[PBEsol on HSE06 geometries] alpha-gallium nitride, vacancy–Sn defect pair (VN–SnGa), charge +1, spin 1/2, about C1 symmetry, nucleus: Ga with 3 N at 1.92 to 1.96 Å, with the most spin (remark: the isotropic part lacks core polarization): A_iso(⁶⁹Ga) = 696 MHz, anisotropic part (A∥ − a_iso)/2 of the ⁶⁹Ga hyperfine interaction = 35.2 MHz
[r2SCAN on HSE06 geometries] beta-Ga2O3 (C2/m), Re on Ga's site, charge +3, spin 1/2, on the Ga site with 6 O at a mean 2.00 Å, about Cs symmetry, nucleus: Ga with 4 O at 1.80 to 1.99 Å, 3.44 Å from the atom with the most spin (remark: the isotropic part lacks core polarization; in a test radical the isotropic part was over 25% off the all-electron value): A_iso(⁶⁹Ga) = 7.90 MHz, anisotropic part (A∥ − a_iso)/2 of the ⁶⁹Ga hyperfine interaction = 0.40 MHz
[PBEsol on HSE06 geometries] ZB gallium arsenide, O–Be defect pair (OAs–BeGa), charge -1, spin 1/2, about Cs symmetry, nucleus: Ga with 3 As at 2.46 Å, with the most spin (remark: this charge is never the stable one; the isotropic part lacks core polarization): A_iso(⁶⁹Ga) = 1315 MHz, anisotropic part (A∥ − a_iso)/2 of the ⁶⁹Ga hyperfine interaction = 60.6 MHz